Gold replacing zinc in cubic antiperovskite Fe3ZnC (1 in 8) was studied in r²SCAN+rVV10, where its substitutional energy equals 0.02 eV.
Zinc replacing niobium in A15 Nb3Au (1 in 24) was studied in DFT-HSE06 (remark: doubtful: it includes the strain energy of another functional's geometry), where its substitutional energy equals -0.03 eV.
Within DFT-PBEsol, iron replacing platinum (site 3 of 3) in Y2TaPt4Ge3 (C222) (1 in 12) is found to have a substitutional energy of 1.00 eV.
Within MS1, tin replacing silicon in Hf2Si (I4/mcm) (1 in 8) (remark: doubtful: it includes the strain energy of another functional's geometry) is found to have a substitutional energy of 1.21 eV.
Within r²SCAN+SOC, nitrogen replacing carbon (next to 6 Ta) in Zr2Ta2MoC5 (C2/m) (1 in 15) (remark: doubtful: it includes the strain energy of another functional's geometry) is found to have a substitutional energy of -0.96 eV.
Lithium replacing magnesium (site 2 of 3) in Mg3Cd3SSe5 (Cm) (1 in 9) was studied in AM05 (remark: doubtful: it includes the strain energy of another functional's geometry), where its substitutional energy equals 1.51 eV.
Iodine replacing selenium (3-fold site) in orthorhombic Sb2Se3 (1 in 24) was studied in rev-vdW-DF2, where its substitutional energy equals 0.15 eV.
Cu substituting for Ag in AgSe2O5 (P-1) (1 in 4) was studied in DFT (LDA) (remark: doubtful: it includes the strain energy of another functional's geometry), where its substitutional energy equals -0.76 eV.
Within optB86b-vdW, palladium replacing indium in rocksalt InP (1 in 16) (remark: doubtful: it includes the strain energy of another functional's geometry) is found to have a substitutional energy of -0.38 eV.
Cobalt replacing palladium (site 2 of 4) in Pd9AgSn2 (P4/mmm) (1 in 18) was studied in DFT-HSE06, where its substitutional energy equals 0.21 eV.
Within r²SCAN+SOC, hafnium replacing aluminum in tetragonal Pt3Al (P4/mbm) (1 in 8) (remark: doubtful: it includes the strain energy of another functional's geometry) is found to have a substitutional energy of -1.46 eV.
Pd substituting for Pt (next to 12 Pt) in RhPt4 (R-3m) (1 in 28) was studied in r²SCAN+D3(BJ)-ATM, where its substitutional energy equals -0.13 eV.